| Compound | System | Functional | Remark | Result |
|---|---|---|---|---|
| m-HfO2 | (Li_i–La_Hf) defect complex, global-minimum configuration found for each charge state | r²SCAN | not checked against measurements | trace of the relaxation volume tensor for q = +1, EF at the VBM 19.5 Å^3; relaxation volume for q = +1, EF at the CBM 20.3 Å^3 |
| α-cristobalite SiO2(101) at a hydroxyl coverage of 4.9 nm⁻² (one OH per silanol Si) | reaction O-Al(acac)2* + H2O + H2O → O-Al(OH)(acac)* + Hacac + H2O (co-reactant's ligand exchange; following O-H* + Al(acac)3 → O-Al(acac)2* + Hacac; the grafted Al is bonded to one O of the surface), in-plane supercell area of 1.63 nm² | HSE06-D3(BJ)//r²SCAN+rVV10 | - | theoretical energy gap of the unreacted thin slab including surface states 4.28 eV; E_HOMO (slab, vs. vacuum, before reaction) -6.41 eV; E_LUMO of the slab vs. vacuum (before the step) -2.12 eV; theoretical electronic gap of the thin slab model with its surface states following the reaction and release of any volatile product 4.73 eV; E_HOMO (slab, vs. vacuum, after reaction, any gas product removed) -7.05 eV; lowest unoccupied eigenvalue of the final-state slab (E_vac = 0, any gas-phase product removed) -2.32 eV |